crystal & symmetry & case & functional & remark & result \\
\hline
Al$_{2}$O$_{3}$ (amorphous, 7.2 surface OH per nm²) & - & surface O atom (bonded to H and 2 Al; donating an H bond to O; 2.5 Å below the adsorbate-free surface's top heavy atom) beside intact adsorbed pyrrole, adsorbed at an areal density of 0.90/nm² & HSE06 ΔSCF on r2SCAN+rVV10 geometries & one small patch, and a learned potential made the glass; the surface is metastable, as it has a lower form; a bond of the surface opens & O 1s core-level binding energy (CLBE, from the surface's pre-adsorption vacuum level, aligned to one measured peak) 537.70 eV; XPS chemical shift of O 1s from the substrate component 1.71 eV \\
Zr3Al & Pm-3m & off-center Cl on Al's site & DFT (r2SCAN) & not checked against measurements & relative formation energy of Cl (most stable site = 0) under extreme Zr-rich conditions, at which a native defect forms at no energy cost 0.00 eV; relative formation energy of Cl (most stable site = 0) under extreme Al-rich conditions, at which a native defect forms at no energy cost 1.07 eV; formation energy relative to the most stable Cl site, at the midpoint of the chemical potential range 0.21 eV \\
Y$_{2}$Ni$_{2}$Sn & Immm & r²SCAN geometry, a < b < c setting & r2SCAN + SOC + Boltzmann transport with a constant mean free path & the same calculation in r2SCAN missed its lab check; a component's sign depends on the scattering that is assumed & ordinary Hall coefficient for B ∥ a and ω$_{cτ}$ ≪ 1 at 295 K (R$_{H}$ < 0 for electrons) -2.31 ×10⁻¹⁰ m³/C; ordinary Hall coefficient for B ∥ b and ω$_{cτ}$ ≪ 1 at 295 K (R$_{H}$ < 0 for electrons) -3.78 ×10⁻¹⁰ m³/C; weak-field ordinary Hall constant at 295 K for a c-axis field (positive if hole-like) 0.878 ×10⁻¹⁰ m³/C; directional mean of the ordinary Hall coefficient for ω$_{cτ}$ ≪ 1 at 295 K (R$_{H}$ < 0 for electrons) -1.74 ×10⁻¹⁰ m³/C \\
the reaction CH2NH* → CHNH* + H* on N/Ti-terminated TiN(100) & - & - & RPBE//rev-vdW-DF2 & not checked against measurements & energy change of the surface reaction, each species adsorbed on its own 0.79 eV \\
bare monoclinic HfO2(001) & - & etch step CH3Cl(g) → CH3 (on 1 O) + Cl (on 2 Hf) (CH3Cl breaking its C-Cl bond), 1.06 nm² cell & rev-vdW-DF2//r2SCAN+rVV10 & not checked against measurements; the surface is metastable, as it has a lower form & energy of adsorption before the reaction step (negative if bound) -0.76 eV; reaction energy with the separated reactants as the zero of energy -1.78 eV \\
amorphous InGaZnO4 (cooled at 3 K/ps) & - & Zn atom (bonded to 4 O; 2.16 Å from the defect) at an O vacancy holding two H (charge 0; as two H on metals; the missing O was bonded to 2 In and 1 Zn; nearest metals In at 2.0 Å, In at 2.1 Å, Zn at 2.2 Å, Ga at 2.9 Å and Zn at 3.3 Å) & HSE06 on r2SCAN geometries & such values missed their lab check; a learned potential made the glass; the sign means little, as η is near 1 & C_Q (e²qQ/h) of ⁶⁷Zn 30.6 MHz \\
gaseous ZrS & - & name: zirconium monosulfide & ωB97M-V without VV10//ωB97X-D3(BJ) & not checked against measurements; a ground state's spin is unsure; spin-contaminated & isotropic static electronic polarizability 17.8 Å³ \\
CHNH(ads) → CH(ads) + NH(ads) on Rh(111) & - & - & non-spin-polarized r2SCAN+rVV10//rev-vdW-DF2 in VASP & the same calculation in rev-vdW-DF2 missed its lab check; these minima needn't be the lowest & forward reaction barrier relative to the local minimum directly before the TS 0.986 eV; barrier of the reverse reaction from the nearest minimum on the product side of the transition state 0.411 eV \\
HfZrO$_{4}$ & Pc & W$_\text{Hf}$, total magnetic moment 1 μB for q = +1 and 2 μB for q = 0 & HISS & such barriers missed their lab check, and real ones can be far lower & height of the crossing point above the initial-state minimum in the configuration coordinate diagram, electron capture at q = +1 0.63 eV; Marcus electron-capture barrier, q = +1 0.62 eV \\
product complex of the gas-phase abstraction Pt(CH3)2(cod) + OH → Pt(cyclo[CH2CH2CHCHCH2CHCHCH])(CH3)2 + H2O & - & doublet; cod: 1,5-cyclooctadiene & ωB97X-D3(BJ) & - & S − S(separated reactants) at 298 K and 1 bar -98.1 J/(mol K); Hirshfeld partial charge summed over the first reactant's atoms 0.17 e; fragment spin population of reactant 1 1.00 \\
the gas-phase reaction SiH3OCH(CH2N(CH3)2)(CH3) → CH3N(CH3)CH2C(CH3)O + SiH4 & - & - & CCSD(T)//PBE0-D3(BJ) & the same calculation in ωB97M-V missed its lab check on main-group barriers & enthalpy of activation at 298 K for a single step 259.1 kJ/mol \\
TaB2 & P6/mmm & - & DFT (r2SCAN) & - & mean Bader charge on tantalum 1.52 e; mean Bader charge on boron -0.76 e \\
adsorbate-free MgO(100) & - & etch step *OH + *OH → *O + H2O(g) (H2O forming from OH and a neighbouring OH; once the site has reacted with 2 HBr), simulation box with 1.41 nm² in-plane area & RPBE//r2SCAN+rVV10 & not checked against measurements; the initial surface may have a lower form & energy of reaction to form the isolated products 1.24 eV; reaction energy (to the adsorbed products, before desorption) 0.52 eV \\
monoclinic ZrO2 & P21/c & W on Zr's site, net spin 1 μB at charge +1 and 2 μB at charge 0 & DD-r2SCAN + one-dimensional multiphonon theory with HSE06 coupling & from an extrapolated curve; other routes probably dominate; such values missed their lab check badly, and real capture can be far faster & direct multiphonon-emission cross section for conduction-band electron capture at 300 K, q = +1 7.1e-18 cm² \\
system of two uncharged Os atoms in free space & - & head-on impact, CM-frame energies, lowest electronic state obtained & scalar-relativistic PBE0 & not checked against measurements & closest-approach distance at 300 eV 0.994 angstrom; closest-approach distance at 1000 eV 0.768 angstrom; closest-approach distance at 3000 eV 0.583 angstrom \\
reaction TiCpCl3* + Al* → TiCpCl2* + AlCl* on Al-terminated γ-TiAl(110) & - & - & RPBE//rev-vdW-DF2 & this method puts whole depositions too far uphill; may include the slab's own magnetism & energy change of the surface reaction, each species adsorbed on its own -1.32 eV \\
clean (0001) surface of ruthenium & - & reaction MoO2Cl2 → MoOCl2* + O* at a full inhibitor layer of butanethiol (bound by BuSH → C4H9S* + ½ H2; 5.7 per nm²), less one molecule per cell,, 1.57 nm² of surface per supercell & r2SCAN+rVV10 & the inhibitors move aside, over an unknown barrier & transition-state Bader charge of the reacting Ru atom 0.24 e; transition-state Bader charge of the reacting Mo atom 1.81 e; transition-state Bader charge of the reacting O atom -1.02 e \\
gas-phase dissociative ionization e⁻ + SnH2(py) → SnH2 + pyridine⁺ + 2 e⁻ & - & py: pyridine & PBE0-D3(BJ)//ωB97X-D3(BJ) & not checked against measurements & E$_{th}$ (thermochemical, 0 K) 9.90 eV \\
BaMg$_{2}$Ge$_{2}$ & I4/mmm & at the r2SCAN equilibrium geometry & LAK + Boltzmann transport with a constant relaxation time & the same calculation in r2SCAN missed its lab check on Hall coefficients for a constant mean free path; the mean Hall coefficient's sign depends on the scattering that is assumed & ordinary Hall coefficient for B ∥ a and ω$_{cτ}$ ≪ 1 at 295 K (R$_{H}$ < 0 for electrons) 17.2 ×10⁻¹⁰ m³/C; weak-field ordinary Hall constant at 295 K for a c-axis field (positive if hole-like) 14.9 ×10⁻¹⁰ m³/C; directional mean of the ordinary Hall coefficient for ω$_{cτ}$ ≪ 1 at 295 K (R$_{H}$ < 0 for electrons) 16.4 ×10⁻¹⁰ m³/C \\
beta-Si$_{3}$N$_{4}$ & - & Va$_\text{N}$–Al$_\text{Si}$ center, charge -1, spin 1/2, on the N site with 3 Si at a mean 1.73 Å, about Cs symmetry, nucleus: Al with 3 N at 1.87 to 1.89 Å, part of the defect, 2.72 Å from the atom with the most spin & hybrid DFT (HSE06) & the isotropic part lacks core polarization & ²⁷Al isotropic hyperfine coupling constant -47.5 MHz; b(²⁷Al) = (A$_{∥}$ − A$_{iso}$)/2 6.60 MHz \\
gas-phase reaction AlMe2Cl(NCMe) → AlMe2Cl + MeCN & - & NCMe: acetonitrile & PBE0-D3(BJ) & this method missed its lab check & BDE_298 83.9 kJ/mol; ΔS of reaction at T = 298 K and p = 1 bar 144 J/(mol K) \\
SiH(NMe2)3 adsorbed on a free monolayer of MoS2 & - & coverage 0.72 per nm², intact & rev-vdW-DF2//r2SCAN+rVV10 & not checked against measurements & electronic adsorption energy ΔE$_{ads}$, exothermic negative -0.59 eV \\
oxygen vacancy in 1:1:2 amorphous In-Ga-Zn oxide (In:Ga:Zn cation ratio) & - & simulation cell of 162 atoms, sample ID 2, Fermi level at the conduction band bottom, energies vs. ½O$_{2}$ & HSE06 (relaxed in HSE06) & a learned potential made the glass; not checked against measurements & ΔE$_{f}$ of the most stable configuration among the sites, q = +2 2.26 eV; ΔE$_{f}$ of the most stable configuration among the sites, q = 0 2.57 eV \\
hydrolysis of the Si-Si bond in SiH$_{2}$(OH)-SiH$_{2}$F (a cluster model of silicon) in aqueous solution & - & 3 additional explicit water molecules, pure water, associative mechanism & ωB97M-V/C-PCM//B3LYP-D4 & this method missed its lab check; the change with temperature is unreliable & log10 of the Eyring rate constant per bond (s⁻¹) in pure water at 80 °C -4.6; log10 of the Eyring rate constant per bond (s⁻¹) in pure water at 160 °C -3.0 \\
reaction RuFCl3(g) + e⁻ → RuCl3⁺(g) + F⁻(g) + e⁻ & - & - & B2GP-PLYP-D3(BJ)//ωB97X-D3(BJ) & not checked against measurements; a ground state's spin is unsure & E$_{th}$ (thermochemical, 0 K) 9.23 eV \\
the reaction N2* → 2 N* on Co/Si-terminated CoSi2(110) & - & - & RPBE//rev-vdW-DF2 & not checked against measurements & energy change of the surface reaction, each species adsorbed on its own 0.55 eV \\
gas-phase dissociative ionization e⁻ + SnCl3(OMe) → SnCl3⁺ + OCH3 + 2 e⁻ & - & - & B2GP-PLYP-D3(BJ)//ωB97X-D3(BJ) & not checked against measurements & E$_{th}$ (thermochemical, 0 K) 11.75 eV \\
(101) face of alpha-cristobalite SiO$_{2}$ carrying 4.9 hydroxyls per square nanometre as single silanols & - & Hf atom (in HHfI2O; bonded to O and 2 I, and to 2 O of the surface) of the adsorbed product of the step O-HfI3* + H2O → O-HfI2(OH)* + HI (earlier: HfI4 binds at O-H and loses I as HI), adsorbed at an areal density of 0.61/nm² & r2SCAN ΔSCF on r2SCAN+rVV10 geometries & its lab check passed, but had no case like this; its calibration, in a metal, may not carry over; the product may have lower forms; less sure for a transition metal in a compound & Hf 4f7/2 core-level binding energy (CLBE, from the surface's pre-adsorption vacuum level, aligned to one measured peak) 22.93 eV \\
hydrolytic cleavage of the silicon–nitrogen bond of the SiBN model compound Si(NH$_{2}$)$_{3}$-NHBH$_{2}$ by H2O in an aqueous medium & - & 3 additional explicit water molecules, pure water, associative mechanism & DLPNO-CCSD(T)/CBS//B3LYP-D4 plus ωB97M-V/SMD solvation & this method missed its lab check & Gibbs free energy of association of the separated reactants into the reactant complex at 25 °C 15.9 kJ/mol; ΔG‡(TS1) vs. separated reactants (Si–O formation, 25 °C) 87.1 kJ/mol; relative Gibbs energy of intermediate 1 (adduct, 25 °C, separated reactants = 0) -9.5 kJ/mol; ΔG‡ of TS2 (Si–O bond making with H transfer, 25 °C) measured from the separated reactants 80.5 kJ/mol; relative Gibbs energy of the adduct INT2 (25 °C, separated reactants as zero) -8.3 kJ/mol; free energy of the third transition state (Si-N bond breaking with hydrogen transfer) with respect to the isolated reactants at 25 °C 73.2 kJ/mol \\
O vacancy with added NH near the interface of amorphous SiO$_{2}$ on amorphous InGaZnO$_{4}$ & - & at a depth of 0.8 Å in amorphous InGaZnO$_{4}$ from interface 1 & hybrid DFT (HSE06) & one site in one model & M$_{tot}$ (spin) for charge state +2 0.00 μ_B \\
an isolated pair of neutral Ne and La atoms & - & lowest electronic state found, head-on collision, by centre-of-mass energy & scalar-relativistic LDA & not checked against measurements & closest-approach distance at 1 eV 2.071 angstrom; closest-approach distance at 3 eV 1.830 angstrom; closest-approach distance at 10 eV 1.544 angstrom; closest-approach distance at 30 eV 1.255 angstrom; closest-approach distance at 100 eV 0.964 angstrom; closest-approach distance at 300 eV 0.741 angstrom \\
4H-SiC & - & O$_\text{i}$–Cl$_\text{C}$ center, 4H polytype, charge +3, C1 symmetry, atom: the defect's O, with 1 C and 1 Si as neighbours & DFT (r2SCAN) & the structure may be metastable in r2SCAN & largest eigenvalue of the on-site force-constant matrix (all other atoms held fixed) 54.7 eV/Å²; intermediate principal value of the onsite force-constant tensor Φ$_{ii}$ (all other atoms clamped) 15.7 eV/Å²; on-site force constant along the softest direction (all other atoms fixed) 3.84 eV/Å² \\